Relaxed structures from a DFT study of NH2 adsorbed on Si-terminated NbSi2(10-12) precovered with 5.9 N per nm²

They can include metastable forms and reference structures, such as a clean host or a free molecule. Learned potentials proposed many of the starting structures, and made any amorphous part.

A slab (H2N10Nb27Si60), relaxed in rev-vdW-DF2 with the first 45 atoms held:
99
Lattice="14.3393 0 0 -4.658 10.7008 0 0 0 22.5" pbc="T T F"
Si 10.837 1.617 6
Si 6.56 2.243 6.037
Si -0.275 5.184 6
Si 9.787 5.81 6.037
Si 2.952 8.751 6
Si -1.325 9.377 6.037
Si 13.782 0.504 6.487
Si 2.67 4.071 6.487
Si 5.897 7.638 6.487
Nb 8.364 0.541 6.881
Si 4.105 1.081 6.863
Nb 11.592 4.108 6.881
Si 7.332 4.648 6.863
Nb 0.479 7.674 6.881
Si 10.559 8.215 6.863
Nb 0.284 2.986 7.313
Nb 3.511 6.553 7.313
Nb 6.738 10.12 7.313
Nb 1.702 0.082 7.744
Nb 4.929 3.648 7.744
Nb 8.156 7.215 7.744
Si 9.119 3.031 7.763
Si -1.993 6.598 7.763
Si 1.234 10.165 7.763
Si 12.238 1.901 8.138
Si 1.126 5.468 8.138
Si 4.353 9.035 8.138
Si 6.803 2.023 8.588
Si 2.526 2.649 8.626
Si 10.03 5.59 8.588
Si 5.753 6.216 8.626
Si -1.082 9.157 8.588
Si 8.981 9.783 8.626
Si 9.748 0.911 9.076
Si -1.364 4.478 9.076
Si 1.863 8.045 9.076
Nb 4.331 0.947 9.47
Si 0.071 1.487 9.451
Nb 7.558 4.514 9.47
Si 3.298 5.054 9.451
Nb 10.785 8.081 9.47
Si 6.525 8.621 9.451
Nb 10.589 3.393 9.901
Nb -0.523 6.96 9.901
Nb 2.704 10.526 9.901
Nb 11.974 0.468 10.285
Si 5.101 3.465 10.316
Si 8.341 6.998 10.301
Nb 4.099 7.625 10.286
Si -2.767 10.596 10.328
Nb 0.905 4.047 10.353
Si 8.215 2.295 10.725
Si 11.436 5.835 10.721
Si 0.352 9.379 10.672
Si 12.807 3.009 11.221
Si 5.965 6.005 11.165
Si 1.702 6.607 11.167
Si 9.231 9.61 11.153
Si 4.917 10.124 11.19
Si 2.772 2.438 11.261
Si 5.838 1.341 11.609
Si 8.988 4.867 11.686
Si -2.192 8.396 11.663
Nb 3.541 4.967 12.042
Nb 6.804 8.427 11.997
Nb 0.332 1.336 12.051
Si 10.338 1.954 12.126
Si -0.738 5.434 12.129
Si 2.497 9.148 12.147
Nb 6.62 3.813 12.463
Nb 9.703 7.393 12.472
Nb 3.285 0.164 12.66
Si 11.793 0.173 12.868
Nb 11.229 4.369 12.91
Si 3.979 7.4 12.859
Nb 0.01 8.068 12.868
Nb 7.96 0.866 12.99
Si 1.087 4.026 13.03
Si 4.351 2.819 13.196
N 1.569 0.097 13.425
N 7.99 7.369 13.442
Si -2.238 6.754 13.603
Si 6.58 6.389 13.719
Si 5.216 9.755 13.747
Si 9.804 9.904 13.707
N 13.234 0.617 13.768
N 0.428 2.695 13.807
Si 1.943 6.534 13.754
N 5.418 7.914 13.76
Si 13.077 2.493 13.942
Si 9.027 3.53 13.867
N 2.298 4.849 13.903
N -0.024 9.696 13.925
N 7.53 2.705 14.023
Si 5.518 0.417 14.178
N 4.236 1.538 14.29
N 6.968 0.326 15.156
H 2.513 10.138 15.621
H 7.207 1.141 15.728

A slab (H2N10Nb27Si60), relaxed in rev-vdW-DF2 with the first 45 atoms held:
99
Lattice="14.3393 0 0 -4.658 10.7008 0 0 0 22.5" pbc="T T F"
Si 10.837 1.617 6
Si 6.56 2.243 6.037
Si -0.275 5.184 6
Si 9.787 5.81 6.037
Si 2.952 8.751 6
Si -1.325 9.377 6.037
Si 13.782 0.504 6.487
Si 2.67 4.071 6.487
Si 5.897 7.638 6.487
Nb 8.364 0.541 6.881
Si 4.105 1.081 6.863
Nb 11.592 4.108 6.881
Si 7.332 4.648 6.863
Nb 0.479 7.674 6.881
Si 10.559 8.215 6.863
Nb 0.284 2.986 7.313
Nb 3.511 6.553 7.313
Nb 6.738 10.12 7.313
Nb 1.702 0.082 7.744
Nb 4.929 3.648 7.744
Nb 8.156 7.215 7.744
Si 9.119 3.031 7.763
Si -1.993 6.598 7.763
Si 1.234 10.165 7.763
Si 12.238 1.901 8.138
Si 1.126 5.468 8.138
Si 4.353 9.035 8.138
Si 6.803 2.023 8.588
Si 2.526 2.649 8.626
Si 10.03 5.59 8.588
Si 5.753 6.216 8.626
Si -1.082 9.157 8.588
Si 8.981 9.783 8.626
Si 9.748 0.911 9.076
Si -1.364 4.478 9.076
Si 1.863 8.045 9.076
Nb 4.331 0.947 9.47
Si 0.071 1.487 9.451
Nb 7.558 4.514 9.47
Si 3.298 5.054 9.451
Nb 10.785 8.081 9.47
Si 6.525 8.621 9.451
Nb 10.589 3.393 9.901
Nb -0.523 6.96 9.901
Nb 2.704 10.526 9.901
Nb 11.971 0.463 10.284
Si 5.107 3.479 10.323
Si 8.331 7.002 10.307
Nb 4.091 7.629 10.29
Si -2.756 10.599 10.335
Nb 0.905 4.052 10.36
Si 8.231 2.277 10.72
Si 11.443 5.822 10.711
Si 0.353 9.381 10.675
Si 9.229 9.619 11.147
Si 12.816 2.991 11.213
Si 5.957 6.002 11.183
Si 1.688 6.616 11.177
Si 4.909 10.129 11.198
Si 2.783 2.445 11.252
Si 5.839 1.391 11.529
Si 8.988 4.874 11.673
Si -2.167 8.381 11.654
Nb 0.346 1.336 12.047
Nb 3.531 4.977 12.029
Nb 6.783 8.437 12
Si 10.347 1.935 12.135
Si 2.446 9.142 12.148
Si -0.764 5.475 12.161
Nb 6.631 3.786 12.498
Nb 9.677 7.413 12.489
Nb 3.333 0.171 12.708
Si 3.987 7.415 12.849
Si 11.77 0.16 12.884
Nb 7.924 0.889 12.924
Nb 11.227 4.332 12.88
Nb 0.018 8.03 12.895
Si 1.078 4.029 13.032
Si 4.321 2.858 13.221
N 1.582 0.088 13.428
N 7.975 7.383 13.452
Si -2.425 6.693 13.632
Si 6.557 6.411 13.745
Si 1.979 6.529 13.742
Si 9.806 9.911 13.688
N 13.233 0.611 13.757
N 0.425 2.697 13.813
N 5.4 7.945 13.769
Si 5.151 9.789 13.785
Si 13.073 2.482 13.919
Si 9.098 3.509 13.921
N 2.291 4.842 13.916
N -0.007 9.767 13.899
N 7.59 2.712 13.998
Si 5.626 0.449 14.183
N 4.248 1.539 14.266
N -1.332 7.5 14.786
H -1.593 8.402 15.198
H -0.883 6.908 15.488

A slab (H2N10Nb27Si60), relaxed in rev-vdW-DF2 with the first 45 atoms held:
99
Lattice="14.3393 0 0 -4.658 10.7008 0 0 0 22.5" pbc="T T F"
Si 10.837 1.617 6
Si 6.56 2.243 6.037
Si -0.275 5.184 6
Si 9.787 5.81 6.037
Si 2.952 8.751 6
Si -1.325 9.377 6.037
Si 13.782 0.504 6.487
Si 2.67 4.071 6.487
Si 5.897 7.638 6.487
Nb 8.364 0.541 6.881
Si 4.105 1.081 6.863
Nb 11.592 4.108 6.881
Si 7.332 4.648 6.863
Nb 0.479 7.674 6.881
Si 10.559 8.215 6.863
Nb 0.284 2.986 7.313
Nb 3.511 6.553 7.313
Nb 6.738 10.12 7.313
Nb 1.702 0.082 7.744
Nb 4.929 3.648 7.744
Nb 8.156 7.215 7.744
Si 9.119 3.031 7.763
Si -1.993 6.598 7.763
Si 1.234 10.165 7.763
Si 12.238 1.901 8.138
Si 1.126 5.468 8.138
Si 4.353 9.035 8.138
Si 6.803 2.023 8.588
Si 2.526 2.649 8.626
Si 10.03 5.59 8.588
Si 5.753 6.216 8.626
Si -1.082 9.157 8.588
Si 8.981 9.783 8.626
Si 9.748 0.911 9.076
Si -1.364 4.478 9.076
Si 1.863 8.045 9.076
Nb 4.331 0.947 9.47
Si 0.071 1.487 9.451
Nb 7.558 4.514 9.47
Si 3.298 5.054 9.451
Nb 10.785 8.081 9.47
Si 6.525 8.621 9.451
Nb 10.589 3.393 9.901
Nb -0.523 6.96 9.901
Nb 2.704 10.526 9.901
Nb 11.981 0.463 10.285
Si 5.114 3.479 10.339
Si 8.332 7.012 10.313
Nb 4.111 7.624 10.295
Si -2.755 10.602 10.329
Nb 0.902 4.056 10.358
Si 8.228 2.28 10.715
Si 11.435 5.836 10.719
Si 0.346 9.382 10.669
Si 2.771 2.44 11.239
Si 12.816 3.006 11.215
Si 1.698 6.625 11.182
Si 9.229 9.605 11.159
Si 4.91 10.145 11.2
Si 5.97 5.999 11.274
Si 5.839 1.391 11.529
Si 8.988 4.85 11.692
Si -2.191 8.387 11.657
Nb 0.348 1.335 12.044
Nb 3.529 4.975 12.035
Nb 6.798 8.505 11.957
Si 10.378 1.936 12.113
Si -0.736 5.447 12.129
Si 2.49 9.139 12.125
Nb 9.684 7.391 12.496
Nb 6.646 3.726 12.553
Nb 3.331 0.171 12.688
Si 11.793 0.183 12.897
Nb 7.934 0.88 12.913
Nb 11.247 4.364 12.905
Si 3.957 7.409 12.872
Nb 0 8.08 12.873
Si 1.099 4.05 13.046
Si 4.292 2.807 13.183
N 1.593 0.095 13.42
N 7.994 7.336 13.491
Si 6.477 6.6 13.643
Si -2.248 6.763 13.609
Si 9.823 9.911 13.684
N 13.257 0.623 13.769
N 0.458 2.696 13.798
Si 1.926 6.556 13.782
N 5.372 8.015 13.787
Si 5.148 9.851 13.769
Si 13.107 2.494 13.933
Si 9.165 3.361 13.885
N 2.291 4.877 13.942
N -0.008 9.716 13.925
N 7.614 2.651 14.039
Si 5.619 0.422 14.184
N 4.249 1.518 14.275
N 6.364 5.176 14.635
H 5.455 4.918 15.025
H 7.106 5.013 15.324

A slab (H2N10Nb27Si60), relaxed in rev-vdW-DF2 with the first 45 atoms held:
99
Lattice="14.3393 0 0 -4.658 10.7008 0 0 0 22.5" pbc="T T F"
Si 10.837 1.617 6
Si 6.56 2.243 6.037
Si -0.275 5.184 6
Si 9.787 5.81 6.037
Si 2.952 8.751 6
Si -1.325 9.377 6.037
Si 13.782 0.504 6.487
Si 2.67 4.071 6.487
Si 5.897 7.638 6.487
Nb 8.364 0.541 6.881
Si 4.105 1.081 6.863
Nb 11.592 4.108 6.881
Si 7.332 4.648 6.863
Nb 0.479 7.674 6.881
Si 10.559 8.215 6.863
Nb 0.284 2.986 7.313
Nb 3.511 6.553 7.313
Nb 6.738 10.12 7.313
Nb 1.702 0.082 7.744
Nb 4.929 3.648 7.744
Nb 8.156 7.215 7.744
Si 9.119 3.031 7.763
Si -1.993 6.598 7.763
Si 1.234 10.165 7.763
Si 12.238 1.901 8.138
Si 1.126 5.468 8.138
Si 4.353 9.035 8.138
Si 6.803 2.023 8.588
Si 2.526 2.649 8.626
Si 10.03 5.59 8.588
Si 5.753 6.216 8.626
Si -1.082 9.157 8.588
Si 8.981 9.783 8.626
Si 9.748 0.911 9.076
Si -1.364 4.478 9.076
Si 1.863 8.045 9.076
Nb 4.331 0.947 9.47
Si 0.071 1.487 9.451
Nb 7.558 4.514 9.47
Si 3.298 5.054 9.451
Nb 10.785 8.081 9.47
Si 6.525 8.621 9.451
Nb 10.589 3.393 9.901
Nb -0.523 6.96 9.901
Nb 2.704 10.526 9.901
Nb 11.98 0.465 10.294
Si 5.099 3.476 10.314
Si 8.333 7.004 10.302
Nb 4.098 7.625 10.29
Si -2.747 10.593 10.322
Nb 0.896 4.049 10.367
Si 8.228 2.281 10.721
Si 11.434 5.841 10.713
Si 0.351 9.38 10.674
Si 9.241 9.605 11.143
Si 2.784 2.439 11.249
Si 5.958 6.009 11.175
Si 1.698 6.616 11.177
Si 4.918 10.132 11.199
Si 12.808 2.996 11.29
Si 5.829 1.389 11.543
Si 8.981 4.884 11.65
Si -2.19 8.396 11.662
Nb 0.382 1.304 12.009
Nb 3.531 4.972 12.038
Nb 6.798 8.434 12.003
Si -0.763 5.45 12.126
Si 2.497 9.149 12.141
Si 10.365 1.988 12.184
Nb 6.595 3.808 12.474
Nb 9.698 7.394 12.469
Nb 3.352 0.171 12.687
Si 11.761 0.162 12.882
Nb 7.928 0.914 12.937
Nb 11.188 4.427 12.937
Si 3.974 7.405 12.865
Nb 0.008 8.077 12.883
Si 1.082 4.034 13.038
Si 4.32 2.823 13.223
N 1.6 0.096 13.405
N 7.979 7.389 13.448
Si -2.247 6.817 13.623
Si 6.571 6.404 13.731
Si 9.859 9.868 13.665
N 13.246 0.561 13.77
Si 13.162 2.349 13.805
Si 1.946 6.549 13.772
N 5.406 7.931 13.763
Si 5.151 9.775 13.79
N 0.455 2.712 13.855
Si 8.947 3.683 13.873
N 2.286 4.863 13.911
N 0.011 9.716 13.925
N 7.547 2.699 13.992
Si 5.625 0.428 14.201
N 4.245 1.508 14.279
N 12.172 3.321 14.892
H 11.401 2.877 15.394
H -1.627 3.903 15.541
